Simulation summary

Within LDA (Quantum ESPRESSO, on a learned potential's structure), a Σ19(331) grain boundary in Cu with S in hole 1 and S in hole 2, in a 2-fold cell is found to have a segregation energy normalised per defect of -0.869 eV and a γGB of -0.0122 J m⁻². a (101̄3) ruthenium grain boundary with the atom at its small-volume site removed was studied in r²SCAN, where its segregation energy normalised per defect equals -0.881 eV, its γGB equals 2.18 J m⁻², its excess volume ΔV/A equals 0.533 Å and its specific resistance equals 0.5673 fΩ m². Within r²SCAN, a Σ3 (110) twist boundary in molybdenum with interstitial carbon at position 1 is found to have a segregation energy normalised per defect of -0.596 eV, a γGB of 0.247 J m⁻², an excess volume ΔV/A of 0.247 Å and a specific resistance of 1.347 fΩ m². a Σ5(210) grain boundary in iridium with hydrogen atoms occupying interstices 1 and 2 was studied in PET-MAD (a learned potential), where its segregation energy normalised per defect equals -0.738 eV and its excess volume ΔV/A equals 0.660 Å. O adsorbed on monolayer Al on Re(0001) was studied in PET-MAD (a learned potential), where its Ead of O at 1/4 ML coverage equals -5.48 eV, its incremental adsorption energy of O from 1/4 to 1/2 ML coverage equals -5.17 eV, its adsorption energy of oxygen on increasing the coverage from 1/2 to 1 ML equals -6.14 eV and its perpendicular O vibrational frequency at 1/4 ML equals 386 1/cm. Within PET-MAD (a learned potential), O/Os/Ir/Os(0001) at +3% strain is found to have an Ead of O at 1/4 ML coverage of -4.13 eV, an incremental adsorption energy of O from 1/4 to 1/2 ML coverage of -3.34 eV, an adsorption energy of oxygen on increasing the coverage from 1/2 to 1 ML of -2.78 eV and a perpendicular O vibrational frequency at 1/4 ML of 487 1/cm. O/Tl(0001) was studied in PET-MAD (a learned potential), where its Ead of O at 1/4 ML coverage equals -2.48 eV, its incremental adsorption energy of O from 1/4 to 1/2 ML coverage equals -2.56 eV, its adsorption energy of oxygen on increasing the coverage from 1/2 to 1 ML equals -1.15 eV and its perpendicular O vibrational frequency at 1/4 ML equals 172 1/cm. Within PET-OMATPES (a learned potential), a Σ5(310) Co grain boundary with B at interstitial site 1 and S at the loose substitutional site is found to have a segregation energy normalised per defect of -1.50 eV, a γGB of -1.01 J m⁻² and an excess volume ΔV/A of 1.37 Å. Within PET-MAD (a learned potential, unrelaxed), substitutional S on Ge site 4 (1 Ti and 4 Ge neighbors) in layer 2 of the a-Ti₀.₅₀Ge₀.₅₀/Ge interface (sample 1) is found to have an E_seg relative to the bulk of -1.12 eV. O₂ on K(110) with no preadsorbed species was studied in the mean of r2SCAN and BEEF-vdW (remark: a saddle wasn't confirmed), where its O₂ dissociation barrier height equals 0.00 eV and its energy change on dissociative chemisorption of O₂ equals -6.02 eV. Within PET-MAD (a learned potential), the Si⁴⁺–O–Si⁴⁺ diffusion path of platinum (charge state +1) across site 18 (Si–O–Si = 132°) in a-SiO₂ structure A is found to have a reaction energy ΔE for the diffusion step of 0.421 eV and a migration energy of 0.897 eV. N hopping along Sn(for Si⁰)-Ge(for Si³⁺)-S(for O) at a rough Si(001)/SiO2 interface (entry 19: Si-Si 2.35 Å, Si-O-Si 140°) was studied in PET-MAD (a learned potential), where its formation energy with the atom's chemical potential taken in crystalline Si equals -0.212 eV and its migration energy equals 2.07 eV. Within PET-MAD (a learned potential), atomic oxygen on the Ti monolayer supported on W/Mo(110) at a strain of +2% is found to have an Ead of O at 1/4 ML coverage of -6.62 eV, an incremental adsorption energy of O from 1/4 to 1/2 ML coverage of -6.61 eV, an adsorption energy of oxygen on increasing the coverage from 1/2 to 1 ML of -5.88 eV and a perpendicular O vibrational frequency at 1/4 ML of 494 1/cm. the C migration path Ge(on Si0)-Si2+-O (SiO₂/Si(001) interface, model A, entry #50, Si-Si = 2.35 Å, Si-O-Si = 148 deg) was studied in HSE06, where its reaction energy ΔE for the diffusion step equals 1.67 eV and its migration energy equals 2.25 eV. Within HSE06 + SOC, As_Si at the a-Ti₀.₅₀Si₀.₅₀/Si contact (plane 3, site 4, 4 Si neighbours, sample 14) is found to have an E_seg relative to the bulk of -0.912 eV and an electron injection barrier shift of -0.0847 eV. B hopping along Si⁰-Si³⁺-O at a Si(110)/SiO2 interface, model E (entry 2: Si-Si 2.30 Å, Si-O-Si 121°) with charge +1 was studied in HSE06 (VASP, on a learned potential's structure), where its formation energy referenced to the atom in crystalline Si and the host in the same charge state equals 1.34 eV and its reaction energy ΔE for the diffusion step equals 0.235 eV. Si-site P at the junction of amorphous Ti₀.₅₀(Si,Ge)0.50 with Si₀.₅Ge₀.₅ (wide sample no. 10, plane 3, site no. 1, local environment: 1 Ge, 3 Si) was studied in HSE06 + SOC, where its E_seg relative to the bulk equals -0.863 eV and its electron injection barrier shift equals -0.346 eV. Se for Si in plane 1 (site 1, with 2 Ti and 4 Si as neighbours) at a contact of amorphous Ti0.50Si0.50 on Si, sample 1 was studied in r2SCAN (our DFT code, unrelaxed), where its E_seg relative to the bulk equals -0.956 eV and its electron injection barrier shift equals -0.0861 eV. a Σ9(114) grain boundary in W with B at interstitial site 1 was studied in PET-MAD (a learned potential), where its segregation energy normalised per defect equals -3.48 eV, its γGB equals -0.216 J m⁻² and its excess volume ΔV/A equals 0.464 Å. B_Si at the a-Zr₀.₅₀Si₀.₅₀/Si contact (plane 3, site 1, 4 Si neighbours, sample 3) was studied in r2SCAN (VASP, relaxed, k points: 4), where its E_seg relative to the bulk equals -0.468 eV, its electron injection barrier shift equals 0.577 eV and its extra volume due to the impurity atom equals -10.9 Å³. the O→Si⁴⁺→O hopping pathway for O in a-SiO₂ at ε = +3.0% (structure G, site 59, θ(Si–O–Si) = 130°, 129°) was studied in PET-MAD (a learned potential), where its reaction energy ΔE for the diffusion step equals -0.351 eV and its migration energy equals 1.42 eV. Within r2SCAN (our DFT code), oxygen on a monolayer of Ni on Zn on Cu(111) at -2% strain is found to have an Ead of O at 1/4 ML coverage of -2.55 eV, an incremental adsorption energy of O from 1/4 to 1/2 ML coverage of -1.63 eV, an adsorption energy of oxygen on increasing the coverage from 1/2 to 1 ML of 0.0382 eV, an adsorbate-induced work function change at 1/4 ML of 0.68 eV and a perpendicular O vibrational frequency at 1/4 ML of 478 1/cm. a Σ3(111) grain boundary in Ir with C in hole 1 was studied in r2SCAN (our DFT code, relaxing), where its segregation energy normalised per defect equals -0.335 eV, its γGB equals -0.65 J m⁻² and its excess volume ΔV/A equals 0.909 Å. Within PET-MAD (a learned potential, unrelaxed), a-Ni₀.₅₀Ge₀.₅₀/Ge contact sample #1 with Ge-site C in the film (site #2, neighbors 1 × Ni, 4 × Ge) is found to have an E_seg relative to the bulk of 0.34 eV.